First-principles data

Q: What does DD-r2SCAN give for Nb_Si in α-quartz silicon dioxide (P3_221) (lowest formation energy configuration for each q) (remark: not checked against measurements)?
A: The transition level ε(-/0) measured from the VBM is 8.26 eV, the dε(0/-1)/dP, referenced to the VBM is 38 meV/GPa and the pressure dependence of the (0/-1) level depth below EC, d(EC − ET)/dP is 91 meV/GPa.

Q: What does PBEsol on HSE06 geometries give for O_i in InGaZnO4 (indium gallium zinc oxide) (P2/m) (Ga and Zn ordered in rows, charge +1, spin 1/2, about Cs symmetry, nucleus: In with 6 O at 2.14 to 2.26 Å, 5.71 Å from the atom with the most spin, mean of 2 alike) (remark: the state is in doubt; the isotropic part lacks core polarization)?
A: The ¹¹⁵In isotropic hyperfine constant is -15.3 MHz and the anisotropic ¹¹⁵In hyperfine interaction constant b (A∥ = a + 2b) is 0.99 MHz.

Task: estimate the HSE06 ΔSCF on r2SCAN+rVV10 geometries result for an N atom (in C9H24HfN3; bonded to 2 C and Hf, and to Hf of the surface; one of 2 alike) of the adsorbed product of the step O-H* + Hf(NEtMe)4 → O-Hf(NEtMe)3* + HNEtMe on hydroxylated monoclinic HfO2(-111), with 2.3 terminal OH and 2.3 bridging OH per nm² (coverage 0.76 per nm²) (remark: its lab check passed, but had no case like this; the product may have lower forms).
Answer: N 1s BE (vs. E_vac of the adsorbate-free surface, one-point calibration to experiment) 403.08 eV

Q: What does r2SCAN give for Re_Zr in m-zirconium oxide (spin-polarized, total moment 2 μB at charge state +1 and 3 μB at charge state 0)?
A: The configuration-coordinate difference ΔQ between the q = +1 and q = 0 equilibrium geometries is 4.03 amu^½ Å and the largest atomic displacement between the +1 and 0 charge states is 0.41 Å.